First-principles data

ZnCo4Nb3 [R-3m]; MACE-MPA-0 (machine-learned potential); volume 14 Å³/atom
Cu2NiPt [P4/mmm]; HSEsol; calculated band gap 0.0 eV
LiCu6Ge [P-6m2]; MACE-MPA-0 (machine-learned potential); formation energy 0.0 eV/atom
ZnCd2Mg2Te5 [R3m]; DFT (r2SCAN); hole mass (harmonic mean over directions) 0.321 m_e; shear modulus (Hill average) 15.02 GPa; Young's modulus (Hill average) 40.09 GPa; elastic constant C11 63.91 GPa; elastic constant C12 29.93 GPa
HgCu2O3 [R-3m]; SevenNet-0 (machine-learned potential); elastic constant C44 13.07 GPa; Poisson's ratio (Hill average) 0.452; longitudinal speed of sound in a polycrystal 4.322 km/s; transverse speed of sound in a polycrystal 1.275 km/s; elastic Debye temperature 189.4 K
V4MnOs5 [Amm2]; RPA@r2SCAN; energy of mixing from V2Mn3 and V2Os3 in the I4/mmm structure -31.62 meV/atom
ZnCd2Be2Te5 [R3m]; PET-OMat-S+D3(BJ) (machine-learned potential); formation energy -0.3 eV/atom
CuInAl4O8 [F-43m]; DFT (PBEsol); volume 10 Å³/atom
rock-salt ZrN [Fm-3m], under uniaxial strain of -2.4% in the [001] direction; DFT-LDA; density of states within about 0.2 eV of the Fermi level 0.307 states/eV per atom; mean Fermi velocity 10.70 10⁵ m/s; energy relative to the unstrained cell 13.85 meV/atom; uniaxial stress, positive in tension -16.44 GPa
AlS [Fmm2]; r2SCAN+rVV10; formation energy -1.1 eV/atom
Sn2ClF5 [I4mm]; GW (G0W0 from r2SCAN); calculated smallest direct gap 5.769 eV
Al2In2Te3S3 [Cm]; DD-RSH-CAM; calculated band gap 1.2 eV